First-principles data

Calculations on MgB2 (10-11) on an Y2O3 (110) substrate with r2SCAN+rVV10 with HSE06 band edges (remark: this method failed a lab check: a barrier's change between two metals on one substrate) yield a barrier height ΦBn of 1.15 eV and a barrier height ΦBp of 4.52 eV.
With r2SCAN with HSE06 band edges, we obtain for the InGaP2 (001)–HfPt3 interface (remark: this method failed its lab check) a barrier height ΦBn of 1.01 eV and a barrier height ΦBp of 0.72 eV.
Calculations on NiSb (10-10) on a Sb2S3 (101) substrate with r2SCAN+rVV10 with HSE06 band edges (remark: this method failed a lab check: a barrier's change between two metals on one substrate) yield a barrier height ΦBn of 0.44 eV and a barrier height ΦBp of 1.34 eV.
Calculations on the 4H-SiC (000-1)–TiOs interface with r2SCAN with HSE06 band edges (remark: this method failed its lab check) yield a barrier height ΦBn of 1.58 eV and a barrier height ΦBp of 1.56 eV.
Calculations on the Si (111)–Zr2Rh interface with r2SCAN with HSE06 band edges (remark: this method failed its lab check) yield a barrier height ΦBn of 0.32 eV and a barrier height ΦBp of 0.80 eV.
Calculations on Al in place of Si at the interface of Mo(110) on 4H-SiC(0001) (1.22×10¹⁴ per cm²) with hybrid DFT (HSE06) (remark: the cell has a built-in field; a lone dopant may differ; an idealized interface; the same calculation in r2SCAN failed its lab check on Si and Ge) yield an electron barrier height of 2.44 eV and a hole Schottky barrier height of 0.70 eV.
With r2SCAN with HSE06 band edges, we obtain for the 3C-SiC (001)–Zr2Co interface (remark: this method failed its lab check) a barrier height ΦBn of 0.47 eV and a barrier height ΦBp of 1.76 eV.
Calculations on the orthorhombic perovskite-type LaScO3 (100)–Co (0001) interface with r2SCAN+rVV10 with HSE06 band edges yield a barrier height ΦBn of 2.29 eV.
Calculations on MoP (10-11) on an AgGaTe2 (110) substrate with r2SCAN+rVV10 with HSE06 band edges (remark: this method failed a lab check: a barrier's change between two metals on one substrate) yield a barrier height ΦBn of 0.78 eV and a barrier height ΦBp of 0.28 eV.
With r2SCAN with hybrid band edges, we obtain for the Si3Ge/a-Y0.8Al0.2O1.5 interface (remark: a learned potential made the glass; this method failed its lab check) a conduction band offset (CBO, Y0.8Al0.2O1.5 relative to Si3Ge) of 2.164 eV and a valence band offset (VBO, barrier for holes) of 3.016 eV.
Calculations on the 4H-SiC (0001)–Zr3Ir interface with r2SCAN with HSE06 band edges (remark: this method failed its lab check) yield a barrier height ΦBn of 0.85 eV and a barrier height ΦBp of 2.29 eV.
Calculations on ZrMo2 on BP(001) with r2SCAN with HSE06 band edges (remark: this method failed its lab check) yield a barrier height ΦBn of 0.99 eV and a barrier height ΦBp of 0.95 eV.
Calculations on SrPd2 (100) on a RbAlF4 (001) substrate with r2SCAN+rVV10 with HSE06 band edges (remark: this method failed a lab check: a barrier's change between two metals on one substrate) yield a barrier height ΦBn of 1.49 eV and a barrier height ΦBp of 8.17 eV.
Calculations on the β-YF3-type YF3 (001)–Sn (100) interface with r2SCAN+rVV10 with HSE06 band edges yield a barrier height ΦBn of 4.06 eV.
With r2SCAN+rVV10 with HSE06 band edges, we obtain for NiSb (0001) on a TmN (100) substrate (remark: this method failed a lab check: a barrier's change between two metals on one substrate; 4f levels left out) a barrier height ΦBn of 0.08 eV and a barrier height ΦBp of 0.86 eV.
Calculations on interfacial tin impurity on silicon lattice sites, NiSi(100) on Si(111) (1.3 × 10¹⁴ atoms per square centimeter) with DFT (r2SCAN) (remark: an idealized interface; this method failed its lab check) yield an electron barrier height of 0.24 eV and a hole Schottky barrier height of 0.53 eV.
Calculations on interfacial gallium impurity on silicon lattice sites, NiSi(212) on Si(001) (1.69 × 10¹⁴ atoms per square centimeter) with hybrid DFT (HSE06) (remark: this method puts another site lower; an idealized interface; the same calculation in r2SCAN failed its lab check) yield an electron barrier height of 0.76 eV and a hole Schottky barrier height of 0.39 eV.
With r2SCAN with HSE06 band edges, we obtain for the Si (001)–IrSi interface, with Ca segregation (remark: this method failed its lab check) a barrier height ΦBn of 0.53 eV and a barrier height ΦBp of 0.59 eV.
Calculations on TaP (103) on a NaInSe2 (10-14) substrate with r2SCAN+rVV10 with HSE06 band edges (remark: this method failed a lab check: a barrier's change between two metals on one substrate) yield a barrier height ΦBn of 0.10 eV and a barrier height ΦBp of 1.69 eV.
With r2SCAN with hybrid band edges, we obtain for the 4H-SiC/a-ScTaO4 interface (remark: a learned potential made the glass; this method failed a lab check: barrier for electrons) a conduction band offset (CBO, ScTaO4 relative to 4H-SiC) of 0.442 eV.
With r2SCAN+rVV10 with HSE06 band edges, we obtain for the scheelite-type SrMoO4 (001)–In (101) interface a barrier height ΦBn of 0.77 eV.
Calculations on ScPd3 (100) on a ZnRh2O4 (100) substrate with r2SCAN+rVV10 with HSE06 band edges (remark: this method failed a lab check: a barrier's change between two metals on one substrate) yield a barrier height ΦBn of 1.47 eV and a barrier height ΦBp of 1.47 eV.
Calculations on Cr (110) on a ferroelectric orthorhombic HfO2 (110) substrate with r2SCAN+rVV10 with HSE06 band edges (remark: this method failed a lab check: a barrier's change between two metals on one substrate) yield a barrier height ΦBn of 1.59 eV and a barrier height ΦBp of 4.45 eV.
With r2SCAN+rVV10 with HSE06 band edges, we obtain for WB2 (0001) on a CaGeN2 (101) substrate (remark: this method failed a lab check: a barrier's change between two metals on one substrate) a barrier height ΦBn of 1.79 eV and a barrier height ΦBp of 2.22 eV.
With r2SCAN with HSE06 band edges, we obtain for the β-Ga2O3 (001)–Fe interface (remark: this method failed its lab check) a barrier height ΦBn of 0.56 eV and a barrier height ΦBp of 3.62 eV.
With r2SCAN with HSE06 band edges, we obtain for the InAs (001)–MoNi3 interface (remark: this method failed its lab check) a barrier height ΦBn of -0.40 eV and a barrier height ΦBp of 0.65 eV.
With r2SCAN with HSE06 band edges, we obtain for the β-Ga2O3 (100)–ScGa3 interface (remark: this method failed its lab check) a barrier height ΦBn of 0.15 eV and a barrier height ΦBp of 4.03 eV.
With r2SCAN+rVV10 with HSE06 band edges, we obtain for IrO2 (110) on a CuPN2 (101) substrate (remark: this method failed a lab check: a barrier's change between two metals on one substrate) a barrier height ΦBn of 2.01 eV and a barrier height ΦBp of 1.28 eV.
With r2SCAN with HSE06 band edges, we obtain for the 3C-SiC (001)–ScAu interface (remark: this method failed its lab check) a barrier height ΦBn of 0.12 eV and a barrier height ΦBp of 2.10 eV.
Calculations on the c-BN (001)–WGe2 interface with r2SCAN with HSE06 band edges (remark: this method failed its lab check) yield a barrier height ΦBn of 2.99 eV and a barrier height ΦBp of 2.79 eV.
With r2SCAN+rVV10 with HSE06 band edges, we obtain for PtGe (001) on a rhombohedral CuAlO2 (01-12) substrate (remark: this method failed a lab check: a barrier's change between two metals on one substrate) a barrier height ΦBn of 1.81 eV and a barrier height ΦBp of 1.69 eV.
Calculations on Pd4Se (001) on a SrCO3 (101) substrate with r2SCAN+rVV10 with HSE06 band edges (remark: this method failed a lab check: a barrier's change between two metals on one substrate) yield a barrier height ΦBn of 3.12 eV and a barrier height ΦBp of 3.28 eV.